Simulation summary

Formula & System & Functional & Remark & Energy relative to the polar orthorhombic Pca2_1 film [meV per formula unit] \\
\hline
polar orthorhombic (Pca21) HfO2 with La on 6.25% of the cation sites and compensating vacancies on 1.56% of the O sites & clamped to the polar phase's (111) plane at -3% biaxial strain, in its own lowest orientation, one quasi-random Hf30La2O63 cell & PBEsol & not checked against measurements & -1.4 \\